Calculations on Sr3Ag2Zn2P4 (space group P-3m1, #164) with optB88-vdW yield a DOS near EF (about ±0.4 eV) of 0.106 states/eV per atom.

With rVV10, we obtain for HfMoTi2S8 (space group P3m1, #156) a DOS near EF (about ±0.4 eV) of 0.343 states/eV per atom, a polycrystalline shear modulus in the Voigt-Reuss-Hill approximation of 29.85 GPa, an E_Hill of 73.05 GPa, an elastic stiffness constant C11 of 143.9 GPa, an elastic stiffness constant C12 of 28.37 GPa and an elastic stiffness constant C13 of 13.23 GPa.

Calculations on Ca6MgCd3In2 (space group I4mm, #107) with LAK yield a DOS near EF (about ±0.4 eV) of 0.531 states/eV per atom.

Calculations on Co5Ge (space group Amm2) with HISS (remark: doubtful: the cell isn't fully relaxed) yield a DOS near EF (about ±0.4 eV) of 0.249 states/eV per atom, a spin polarization around the Fermi energy of -21.95 % and a highest spin magnetic moment among all atomic sites of 2.014 Bohr magnetons.